First-principles data

Task: estimate the GLLB-SC result for a sheet of 1T-HfS2 (P-3m1) (3 layers).
Answer: mean electron effective mass 0.49 m_e

Q: What does PBE give for an arsenic dopant on a sulfur site in tetragonal ZrOS (1 in 8) (remark: doubtful)?
A: The net spin moment of the cell is 0.258 μB and the largest spin moment on one atom is 0.040 μB.

Task: estimate the LDA result for Cd₃Br₅Cl (Cm).
Answer: mean electron effective mass 0.25 m_e

Task: estimate the PBE result for a 2D sheet of CoCr₃S₄Br₄.
Answer: net magnetic moment 0.75 μB/atom